Computed values

At the r2SCAN+rVV10 level, HgMg<sub>5</sub>Br<sub>12</sub> in C2/m, monoclinic shows a principal EFG component V<sub>zz</sub> at the Hg site of 2.24 ×10²¹ V/m², a η of the EFG at Hg of 0.01, a Hg NQCC (absolute value) of 21.0 MHz and a maximum mercury nuclear quadrupole resonance (NQR) frequency of 10.5 MHz.

At the r2SCAN+rVV10 with HSE06 band edges level, the Bi<sub>2</sub>In<sub>4</sub>S<sub>9</sub>(101)/In<sub>6</sub>S<sub>7</sub>(101) heterointerface (remark: this method missed its lab check) shows an E<sub>c</sub>(Bi<sub>2</sub>In<sub>4</sub>S<sub>9</sub>) - E<sub>c</sub>(In<sub>6</sub>S<sub>7</sub>) of 0.27 eV.

At the r2SCAN + SOC level, HfMnSrN<sub>3</sub> in P2<sub>1</sub>/m, monoclinic shows an orbital moment per Mn atom for M ∥ [0.60 0 1] of -0.001 Bohr magnetons.

At the r2SCAN+U shifted to the HSE06 gap level, Mn<sub>3</sub>SiS<sub>2</sub>F<sub>6</sub> in C2, monoclinic shows a n(589 nm) at 10° from the a axis of 1.85, a refractive index n along [010] at λ = 589 nm of 1.86 and a principal refractive index at 589 nm (axis inclined 15° to c) of 1.96.